With DFT-r2SCAN, we obtain for huntite-type yttrium gallium borate a density ρ of 4.62 g/cm³, a decomposition energy (negative if stable) of 5 meV atom⁻¹ and a cohesive energy per atom of 6.17 eV per atom.

With DFT-r2SCAN, we obtain for monoclinic Ca$_{2}$InRuO$_{6}$ (C2/m) a density ρ of 5.30 g/cm³, a decomposition energy (negative if stable) of 28 meV atom⁻¹ and a cohesive energy per atom of 5.20 eV per atom.

Calculations on Ca3Bi4O12 (Im-3m) with DFT-r2SCAN yield a density ρ of 6.45 g/cm³, a decomposition energy (negative if stable) of 212 meV atom⁻¹, a cohesive energy per atom of 4.18 eV per atom and a density of states at the Fermi level of 0.08 per eV per atom.

With DFT-r2SCAN, we obtain for hexagonal YHf$_{2}$B$_{6}$ (P6/mmm) a density ρ of 8.92 g/cm³, a decomposition energy (negative if stable) of 33 meV atom⁻¹, a cohesive energy per atom of 6.91 eV per atom and a density of states at the Fermi level of 0.16 per eV per atom.

With DFT-r2SCAN, we obtain for anti-Ruddlesden-Popper Ca4Sb2O (I4/mmm) a density ρ of 3.90 g/cm³, a decomposition energy (negative if stable) of -71 meV atom⁻¹ and a cohesive energy per atom of 4.18 eV per atom.

Calculations on NaTl-type LiCd with DFT-r2SCAN yield a density ρ of 5.34 g/cm³, a decomposition energy (negative if stable) of -18 meV atom⁻¹, a cohesive energy per atom of 1.59 eV per atom and a density of states at the Fermi level of 0.31 per eV per atom.

With r2SCAN+rVV10, we obtain for orthorhombic Tm(SeO$_{3}$)Cl (Pnma) a density ρ of 5.26 g/cm³ and a decomposition energy (negative if stable) of -62 meV atom⁻¹.

With DFT-PBEsol, we obtain for cubic V$_{3}$Zn (Pm$\bar{3}$n) a density ρ of 6.97 g/cm³, a decomposition energy (negative if stable) of 50 meV atom⁻¹ and a density of states at the Fermi level of 1.87 per eV per atom.

With DFT-r2SCAN, we obtain for Sr3Cu2Si3 (Amm2) a density ρ of 3.80 g/cm³, a decomposition energy (negative if stable) of 142 meV atom⁻¹, a cohesive energy per atom of 3.71 eV per atom and a density of states at the Fermi level of 0.40 per eV per atom.

With DFT-r2SCAN, we obtain for hexagonal BaNbS$_{3}$ (P6$_{3}$/mmc) a density ρ of 4.57 g/cm³, a decomposition energy (negative if stable) of 18 meV atom⁻¹, a cohesive energy per atom of 5.21 eV per atom and a density of states at the Fermi level of 0.27 per eV per atom.

With DFT-r2SCAN, we obtain for hexagonal LaNbSi$_{3}$ (P6$_{3}$/mmc) a density ρ of 5.37 g/cm³, a decomposition energy (negative if stable) of 5 meV atom⁻¹, a cohesive energy per atom of 5.55 eV per atom and a density of states at the Fermi level of 0.51 per eV per atom.

Calculations on rhombohedral Zr$_{4}$PbC$_{3}$ (R$\bar{3}$m) with DFT-r2SCAN yield a density ρ of 7.95 g/cm³, a decomposition energy (negative if stable) of 22 meV atom⁻¹, a cohesive energy per atom of 6.95 eV per atom and a density of states at the Fermi level of 0.32 per eV per atom.